Relaxed structures from a DFT study of interstitial Zn at the 90° Shockley partial in Si (Fd-3m)

They can include metastable forms and reference structures, such as a clean host or a free molecule. Learned potentials proposed many of the starting structures, and made any amorphous part.

The defect in the dipole's cell (Si576Zn, charge +2, net moment 0.4 μB), relaxed in r2SCAN:
577
Lattice="18.8433 -18.9121 -0.0004 21.0148 18.9121 -0.0003 0 0 15.3992" pbc="T T T"
Si 16.457 -12.977 0.045
Si 23.083 -12.991 0.044
Si 18.677 -12.199 0.039
Si 25.257 -12.158 0.036
Si 11.927 -9.838 0.031
Si 9.705 -5.786 0.047
Si 30.712 5.811 0.045
Si 32.943 6.677 0.043
Si 26.255 9.06 0.001
Si 28.493 9.861 0.034
Si 15.169 12.171 0.037
Si 21.758 12.21 0.041
Si 17.346 12.995 0.043
Si 23.973 12.997 0.049
Si 21.014 -16.153 0.103
Si 16.626 -15.337 0.091
Si 7.476 -6.653 0.053
Si 9.697 -3.371 0.068
Si 31.769 -2.894 0.13
Si 5.072 -2.749 0.11
Si 35.401 2.813 0.088
Si 8.649 2.896 0.128
Si 30.709 3.397 0.064
Si 4.348 3.568 0.102
Si 17.252 15.349 0.094
Si 23.876 15.357 0.094
Si 19.437 16.138 0.1
Si 38.031 -0.415 0.182
Si 2.49 0.402 0.194
Si 35.783 0.383 0.225
Si 4.745 -0.393 0.262
Si 9.092 0.618 0.532
Zn 33.412 1.35 0.482
Si 31.268 -0.63 0.559
Si 11.361 0.627 1.421
Si 29.012 -0.626 1.46
Si 15.742 -0.396 1.686
Si 18.004 0.395 1.748
Si 24.67 0.407 1.693
Si 26.363 -5.93 1.842
Si 26.416 -3.593 1.805
Si 13.148 -3.473 1.821
Si 19.897 -3.538 1.823
Si 28.629 -2.912 1.79
Si 15.447 -2.741 1.815
Si 22.132 -2.734 1.813
Si 22.409 -0.384 1.751
Si 18.285 2.745 1.811
Si 24.966 2.752 1.82
Si 11.777 2.909 1.78
Si 27.264 3.488 1.828
Si 13.99 3.596 1.797
Si 20.519 3.551 1.823
Si 14.053 5.934 1.84
Si 15.295 -9.829 1.927
Si 21.944 -9.843 1.916
Si 28.519 -9.798 1.863
Si 17.527 -9.05 1.916
Si 24.141 -9.039 1.905
Si 30.734 -6.787 1.86
Si 17.558 -6.687 1.873
Si 24.158 -6.695 1.864
Si 13.084 -5.853 1.877
Si 19.79 -5.898 1.864
Si 20.63 5.911 1.864
Si 27.333 5.868 1.881
Si 16.258 6.703 1.861
Si 22.863 6.701 1.874
Si 9.687 6.798 1.857
Si 16.281 9.048 1.905
Si 22.899 9.065 1.918
Si 11.903 9.809 1.863
Si 25.13 9.848 1.93
Si 18.478 9.852 1.916
Si 17.713 -16.146 2.038
Si 19.908 -15.346 2.022
Si 13.089 -12.975 1.979
Si 19.787 -12.99 1.973
Si 15.326 -12.2 1.968
Si 21.986 -12.197 1.963
Si 10.812 -9.021 1.959
Si 10.826 -6.617 1.96
Si 32.914 -5.982 1.968
Si 6.32 -5.886 1.983
Si 32.849 -3.649 2.044
Si 6.248 -3.514 2.022
Si 34.983 -2.767 2.02
Si 8.469 -2.649 2.029
Si 5.442 2.767 2.039
Si 34.195 3.57 2.043
Si 7.571 3.661 2.041
Si 7.508 5.992 1.967
Si 29.59 6.634 1.961
Si 29.608 9.038 1.96
Si 18.444 12.208 1.963
Si 25.109 12.219 1.969
Si 20.644 12.997 1.973
Si 20.543 15.353 2.025
Si 22.74 16.149 2.028
Si 1.428 -0.402 2.117
Si 39.04 0.409 2.121
Si 31.935 2.695 2.058
Si 34.627 -0.415 2.199
Si 5.81 0.421 2.211
Si 8.089 -0.312 2.392
Si 32.271 0.275 2.461
Si 12.374 -0.305 3.415
Si 28.02 0.313 3.447
Si 25.732 -0.397 3.6
Si 14.667 0.405 3.587
Si 29.637 -3.75 3.741
Si 16.55 -3.537 3.746
Si 23.194 -3.53 3.743
Si 18.81 -2.75 3.744
Si 25.415 -2.742 3.722
Si 12.025 -2.647 3.738
Si 19.079 -0.398 3.68
Si 21.334 0.41 3.682
Si 14.997 2.749 3.715
Si 28.372 2.653 3.75
Si 21.606 2.761 3.745
Si 17.218 3.539 3.738
Si 23.865 3.55 3.75
Si 10.775 3.757 3.73
Si 18.637 -9.837 3.847
Si 25.223 -9.825 3.836
Si 27.421 -9.051 3.79
Si 14.167 -9.046 3.849
Si 20.851 -9.047 3.836
Si 14.196 -6.665 3.807
Si 20.88 -6.688 3.794
Si 27.419 -6.731 3.772
Si 29.64 -6.055 3.774
Si 16.45 -5.901 3.793
Si 23.094 -5.887 3.784
Si 17.324 5.896 3.782
Si 23.969 5.913 3.795
Si 10.779 6.062 3.771
Si 12.998 6.739 3.768
Si 19.538 6.699 3.793
Si 26.222 6.68 3.81
Si 13 9.06 3.79
Si 19.572 9.058 3.836
Si 15.198 9.834 3.834
Si 21.787 9.849 3.847
Si 16.565 -15.342 3.945
Si 16.457 -12.982 3.9
Si 23.083 -12.991 3.895
Si 18.673 -12.198 3.891
Si 25.257 -12.158 3.886
Si 11.926 -9.841 3.883
Si 7.476 -6.654 3.903
Si 9.706 -5.786 3.897
Si 9.697 -3.371 3.918
Si 30.712 5.805 3.899
Si 32.943 6.673 3.907
Si 26.255 9.06 3.851
Si 28.493 9.86 3.884
Si 15.167 12.169 3.886
Si 21.758 12.21 3.892
Si 17.34 13.005 3.889
Si 23.973 12.997 3.9
Si 17.24 15.362 3.947
Si 23.876 15.357 3.946
Si 21.014 -16.152 3.957
Si 31.767 -2.896 3.986
Si 5.072 -2.749 3.96
Si 37.944 -0.394 4.038
Si 2.493 0.404 4.048
Si 35.366 2.769 3.967
Si 8.649 2.896 3.978
Si 30.693 3.386 3.962
Si 4.348 3.568 3.954
Si 19.42 16.161 3.951
Si 4.747 -0.393 4.113
Si 35.685 0.415 4.103
Si 9.092 0.618 4.382
Si 31.279 -0.638 4.461
Si 29.015 -0.626 5.31
Si 11.361 0.627 5.271
Si 15.743 -0.396 5.536
Si 24.663 0.408 5.548
Si 28.628 -2.912 5.643
Si 22.405 -0.384 5.604
Si 18.004 0.395 5.599
Si 11.777 2.909 5.63
Si 13.991 3.596 5.647
Si 28.519 -9.798 5.713
Si 30.735 -6.789 5.71
Si 17.556 -6.689 5.723
Si 24.157 -6.696 5.714
Si 13.084 -5.853 5.727
Si 19.789 -5.899 5.714
Si 26.362 -5.93 5.692
Si 26.416 -3.594 5.656
Si 13.148 -3.473 5.671
Si 19.896 -3.539 5.674
Si 15.447 -2.741 5.665
Si 22.13 -2.735 5.665
Si 18.284 2.745 5.661
Si 24.964 2.752 5.671
Si 27.262 3.489 5.683
Si 20.519 3.55 5.673
Si 14.053 5.934 5.689
Si 20.63 5.91 5.714
Si 27.334 5.868 5.731
Si 16.259 6.703 5.711
Si 22.862 6.701 5.724
Si 9.687 6.798 5.707
Si 11.903 9.807 5.713
Si 13.09 -13.009 5.833
Si 19.786 -12.991 5.822
Si 15.318 -12.205 5.818
Si 21.984 -12.198 5.813
Si 15.293 -9.834 5.779
Si 21.943 -9.844 5.766
Si 17.524 -9.052 5.766
Si 10.812 -9.02 5.81
Si 24.14 -9.04 5.755
Si 10.826 -6.617 5.81
Si 32.915 -5.985 5.817
Si 6.32 -5.885 5.832
Si 7.508 5.991 5.817
Si 29.591 6.633 5.814
Si 16.281 9.047 5.754
Si 29.608 9.038 5.809
Si 22.899 9.064 5.768
Si 25.13 9.848 5.78
Si 18.477 9.855 5.763
Si 18.441 12.212 5.809
Si 25.109 12.219 5.819
Si 20.641 13.002 5.82
Si 17.698 -16.141 5.878
Si 19.897 -15.348 5.871
Si 32.856 -3.652 5.895
Si 6.248 -3.514 5.871
Si 34.984 -2.757 5.883
Si 8.469 -2.649 5.879
Si 31.958 2.659 5.895
Si 5.443 2.767 5.889
Si 34.176 3.532 5.874
Si 7.572 3.66 5.89
Si 20.535 15.36 5.869
Si 22.734 16.151 5.875
Si 1.412 -0.401 5.96
Si 39.017 0.41 5.957
Si 34.615 -0.41 6.051
Si 5.812 0.421 6.061
Si 8.09 -0.312 6.243
Si 32.338 0.326 6.267
Si 12.375 -0.306 7.265
Si 28.026 0.319 7.294
Si 25.738 -0.396 7.449
Si 14.667 0.405 7.436
Si 19.079 -0.398 7.532
Si 21.332 0.41 7.534
Si 27.421 -9.05 7.639
Si 20.881 -6.688 7.644
Si 27.422 -6.73 7.621
Si 29.642 -6.054 7.623
Si 16.45 -5.901 7.643
Si 23.095 -5.886 7.634
Si 29.645 -3.75 7.59
Si 16.549 -3.537 7.597
Si 23.196 -3.529 7.594
Si 18.809 -2.75 7.595
Si 25.417 -2.74 7.572
Si 12.025 -2.647 7.588
Si 14.997 2.749 7.565
Si 28.39 2.66 7.597
Si 21.604 2.762 7.596
Si 17.218 3.539 7.588
Si 23.864 3.551 7.6
Si 10.775 3.757 7.58
Si 17.324 5.897 7.632
Si 23.969 5.913 7.645
Si 10.779 6.062 7.621
Si 12.999 6.739 7.618
Si 19.537 6.699 7.642
Si 13.001 9.059 7.64
Si 16.456 -12.985 7.748
Si 23.083 -12.991 7.744
Si 18.672 -12.199 7.74
Si 25.257 -12.158 7.735
Si 11.928 -9.843 7.732
Si 18.636 -9.838 7.696
Si 25.224 -9.824 7.685
Si 14.167 -9.045 7.699
Si 20.851 -9.047 7.686
Si 14.196 -6.665 7.657
Si 9.706 -5.785 7.746
Si 30.716 5.802 7.749
Si 26.222 6.68 7.66
Si 19.571 9.059 7.683
Si 26.255 9.06 7.701
Si 15.199 9.832 7.684
Si 21.786 9.851 7.696
Si 28.492 9.862 7.732
Si 15.17 12.166 7.735
Si 21.756 12.212 7.739
Si 17.343 13.001 7.741
Si 23.971 12.998 7.748
Si 21.011 -16.152 7.802
Si 16.558 -15.345 7.792
Si 7.476 -6.652 7.751
Si 9.697 -3.371 7.767
Si 31.772 -2.886 7.83
Si 5.071 -2.749 7.808
Si 35.359 2.762 7.807
Si 8.65 2.896 7.828
Si 30.72 3.387 7.775
Si 4.346 3.568 7.802
Si 32.946 6.67 7.751
Si 17.243 15.355 7.796
Si 23.873 15.358 7.792
Si 19.421 16.161 7.801
Si 37.948 -0.393 7.888
Si 2.485 0.402 7.891
Si 35.692 0.406 7.948
Si 4.742 -0.394 7.96
Si 9.094 0.619 8.232
Si 31.329 -0.61 8.251
Si 29.058 -0.618 9.136
Si 11.362 0.627 9.12
Si 15.742 -0.395 9.386
Si 18.002 0.396 9.449
Si 24.671 0.408 9.397
Si 26.367 -5.924 9.541
Si 26.427 -3.586 9.504
Si 13.148 -3.472 9.521
Si 19.897 -3.539 9.524
Si 28.642 -2.9 9.488
Si 15.447 -2.741 9.515
Si 22.131 -2.734 9.514
Si 22.41 -0.384 9.453
Si 18.284 2.745 9.511
Si 24.967 2.753 9.519
Si 11.777 2.909 9.48
Si 27.266 3.489 9.526
Si 13.991 3.596 9.497
Si 20.518 3.551 9.523
Si 14.053 5.934 9.539
Si 15.293 -9.833 9.628
Si 21.945 -9.842 9.616
Si 28.519 -9.798 9.562
Si 17.524 -9.052 9.616
Si 24.142 -9.037 9.605
Si 30.737 -6.788 9.559
Si 17.557 -6.688 9.573
Si 24.161 -6.692 9.564
Si 13.084 -5.853 9.577
Si 19.789 -5.899 9.564
Si 20.63 5.912 9.564
Si 27.335 5.869 9.58
Si 16.259 6.703 9.562
Si 22.862 6.702 9.574
Si 9.687 6.798 9.557
Si 16.282 9.048 9.605
Si 22.899 9.065 9.616
Si 11.903 9.808 9.563
Si 25.13 9.849 9.629
Si 18.478 9.851 9.613
Si 17.7 -16.141 9.721
Si 19.899 -15.347 9.718
Si 13.091 -13.009 9.679
Si 19.787 -12.991 9.67
Si 15.318 -12.204 9.665
Si 21.985 -12.197 9.662
Si 10.812 -9.019 9.656
Si 10.826 -6.616 9.659
Si 32.918 -5.986 9.664
Si 6.32 -5.886 9.681
Si 32.86 -3.655 9.735
Si 6.248 -3.514 9.72
Si 34.988 -2.761 9.73
Si 8.469 -2.649 9.728
Si 31.958 2.666 9.732
Si 5.442 2.767 9.736
Si 34.18 3.532 9.717
Si 7.572 3.661 9.74
Si 7.508 5.992 9.667
Si 29.59 6.64 9.657
Si 29.608 9.042 9.657
Si 18.444 12.206 9.658
Si 25.109 12.22 9.667
Si 20.642 13.001 9.669
Si 20.538 15.358 9.716
Si 22.737 16.15 9.725
Si 1.418 -0.401 9.81
Si 39.026 0.411 9.804
Si 34.627 -0.413 9.896
Si 5.812 0.421 9.906
Si 8.09 -0.312 10.09
Si 32.352 0.332 10.095
Si 12.373 -0.305 11.115
Si 28.051 0.318 11.132
Si 25.753 -0.396 11.295
Si 14.666 0.406 11.287
Si 29.646 -3.746 11.438
Si 16.549 -3.537 11.446
Si 23.199 -3.527 11.442
Si 18.809 -2.75 11.444
Si 25.421 -2.738 11.42
Si 12.024 -2.646 11.438
Si 19.079 -0.398 11.38
Si 21.333 0.41 11.382
Si 14.997 2.749 11.415
Si 28.39 2.662 11.442
Si 21.606 2.762 11.445
Si 17.218 3.539 11.439
Si 23.866 3.551 11.448
Si 10.774 3.757 11.43
Si 18.638 -9.837 11.545
Si 25.225 -9.823 11.535
Si 14.168 -9.044 11.548
Si 20.853 -9.046 11.535
Si 27.423 -9.048 11.489
Si 14.197 -6.664 11.506
Si 20.882 -6.687 11.493
Si 27.423 -6.728 11.471
Si 29.644 -6.052 11.472
Si 16.45 -5.9 11.492
Si 23.097 -5.885 11.483
Si 17.324 5.897 11.482
Si 23.969 5.914 11.494
Si 10.779 6.061 11.471
Si 12.998 6.739 11.468
Si 19.538 6.699 11.493
Si 26.222 6.681 11.509
Si 13.001 9.059 11.49
Si 19.572 9.059 11.535
Si 15.198 9.833 11.534
Si 21.787 9.849 11.546
Si 21.016 -16.151 11.648
Si 16.564 -15.342 11.636
Si 16.459 -12.983 11.594
Si 23.084 -12.99 11.593
Si 18.674 -12.198 11.588
Si 25.258 -12.157 11.585
Si 11.927 -9.838 11.58
Si 7.475 -6.652 11.602
Si 9.705 -5.785 11.596
Si 9.697 -3.37 11.617
Si 35.368 2.763 11.647
Si 30.712 3.402 11.605
Si 30.713 5.814 11.592
Si 32.944 6.678 11.592
Si 26.255 9.061 11.55
Si 28.492 9.862 11.582
Si 15.169 12.168 11.585
Si 21.758 12.21 11.587
Si 17.345 12.994 11.588
Si 23.973 12.997 11.598
Si 17.249 15.345 11.638
Si 23.876 15.357 11.641
Si 19.426 16.157 11.649
Si 31.78 -2.896 11.672
Si 5.073 -2.749 11.658
Si 37.959 -0.398 11.734
Si 2.497 0.404 11.735
Si 8.649 2.895 11.677
Si 4.349 3.569 11.651
Si 4.749 -0.393 11.807
Si 35.708 0.41 11.785
Si 31.32 -0.621 12.058
Si 9.091 0.618 12.081
Si 29.059 -0.613 12.997
Si 11.36 0.627 12.971
Si 15.742 -0.395 13.236
Si 24.673 0.407 13.241
Si 28.644 -2.898 13.338
Si 22.411 -0.384 13.3
Si 18.003 0.396 13.298
Si 11.776 2.909 13.33
Si 13.99 3.596 13.347
Si 28.519 -9.798 13.412
Si 30.736 -6.787 13.409
Si 17.557 -6.688 13.423
Si 24.162 -6.691 13.413
Si 13.084 -5.852 13.426
Si 19.79 -5.899 13.413
Si 26.368 -5.923 13.391
Si 26.428 -3.584 13.353
Si 13.148 -3.472 13.371
Si 19.897 -3.538 13.373
Si 15.447 -2.741 13.365
Si 22.132 -2.734 13.362
Si 18.284 2.745 13.361
Si 24.968 2.753 13.367
Si 27.267 3.488 13.373
Si 20.519 3.551 13.372
Si 14.053 5.934 13.389
Si 20.63 5.911 13.414
Si 27.335 5.868 13.429
Si 16.258 6.703 13.412
Si 22.862 6.701 13.424
Si 9.687 6.798 13.407
Si 11.904 9.808 13.412
Si 13.088 -12.995 13.522
Si 19.789 -12.989 13.518
Si 15.32 -12.204 13.511
Si 21.988 -12.196 13.512
Si 15.294 -9.832 13.477
Si 21.946 -9.841 13.465
Si 17.525 -9.052 13.465
Si 10.811 -9.019 13.506
Si 24.143 -9.036 13.455
Si 10.826 -6.616 13.509
Si 32.916 -5.98 13.516
Si 6.32 -5.886 13.532
Si 34.179 3.547 13.545
Si 7.508 5.992 13.517
Si 29.59 6.639 13.506
Si 16.281 9.048 13.455
Si 29.608 9.042 13.508
Si 22.899 9.065 13.467
Si 25.13 9.848 13.48
Si 18.478 9.852 13.465
Si 18.444 12.207 13.509
Si 25.109 12.219 13.518
Si 20.645 12.996 13.519
Si 17.715 -16.143 13.558
Si 19.911 -15.345 13.567
Si 32.859 -3.647 13.591
Si 6.248 -3.514 13.571
Si 35.001 -2.776 13.575
Si 8.469 -2.649 13.578
Si 39.048 0.411 13.638
Si 31.944 2.675 13.564
Si 5.442 2.767 13.587
Si 7.572 3.66 13.59
Si 20.545 15.351 13.562
Si 22.741 16.149 13.573
Si 1.434 -0.401 13.653
Si 34.657 -0.431 13.725
Si 5.81 0.421 13.759
Si 8.089 -0.312 13.942
Si 32.318 0.318 13.941
Si 12.373 -0.306 14.965
Si 28.037 0.319 14.987
Si 25.744 -0.395 15.143
Si 14.666 0.405 15.136
Si 19.08 -0.398 15.229
Si 21.335 0.41 15.23
Si 27.421 -9.05 15.339
Si 20.881 -6.687 15.343
Si 27.42 -6.73 15.32
Si 29.64 -6.055 15.322
Si 16.45 -5.9 15.342
Si 23.096 -5.886 15.333
Si 29.639 -3.75 15.288
Si 16.55 -3.537 15.296
Si 23.197 -3.528 15.291
Si 18.81 -2.75 15.293
Si 25.419 -2.739 15.269
Si 12.025 -2.647 15.288
Si 14.997 2.749 15.264
Si 28.383 2.661 15.295
Si 21.607 2.762 15.294
Si 17.218 3.539 15.288
Si 23.867 3.55 15.298
Si 10.774 3.757 15.28
Si 17.324 5.896 15.332
Si 23.969 5.913 15.344
Si 10.779 6.062 15.321
Si 12.998 6.74 15.318
Si 19.538 6.699 15.343
Si 13.001 9.06 15.34
Si 18.637 -9.837 15.395
Si 25.224 -9.824 15.385
Si 14.168 -9.044 15.397
Si 20.853 -9.047 15.385
Si 14.196 -6.663 15.356
Si 26.223 6.679 15.359
Si 19.572 9.059 15.386
Si 15.198 9.836 15.384
Si 21.787 9.849 15.397
